{"compound": "chalcopyrite MgSiN2", "method": "GGA-PBE", "remark": "doubtful: it includes the strain energy of another functional's geometry", "relative energy E_rel (reference: Pna21 structure) [meV/atom]": 29.57}
{"compound": "β-quartz SiO2", "method": "rSCAN", "remark": "doubtful: it includes the strain energy of another functional's geometry", "relative energy E_rel (reference: Pna21 structure) [meV/atom]": 5.74}